1. ScAsSSe3 [P1]: DFT-r2SCAN m$_e$* 0.78 m_0
2. Cs$_3$RbAu$_2$Sb$_2$ [Pm]: DFT-r2SCAN m$_e$* 0.56 m_0
3. LiVN2 [I-42d]: DFT (LDA) m$_e$* 0.61 m_0
4. SnSi$_4$C$_5$ [Imm2]: DFT-r2SCAN m$_e$* 0.29 m_0
5. Rb2KNbO4 [I-42m]: DFT-PBEsol m$_e$* 0.60 m_0
6. CaAl2Se4 [I-4]: SOGGA (remark: doubtful: it relaxed to a cell whose proportions differ from the given one's by over 8%) m$_e$* 0.25 m_0
7. Cs$_2$SbO$_3$F [I4mm]: AM05 (remark: doubtful) m$_e$* 0.45 m_0
8. Zn2HgS3 [I212121]: DFT-HSE06 m$_e$* 0.14 m_0
9. NiC2N2Se2 [C2/m]: rVV10 (remark: doubtful: the gap is so narrow that the bands may be inverted) m$_e$* 1.00 m_0
10. Sc$_4$Rh$_4$Te$_3$S [P$\bar{4}$3m]: r²SCAN+D3(BJ)-ATM m$_e$* 0.19 m_0
11. Mg$_3$CdO$_4$ [Cmmm]: BEEF-vdW m$_e$* 0.28 m_0
12. YAlAs$_2$ [P3m1]: DFT-PBEsol m$_e$* 0.12 m_0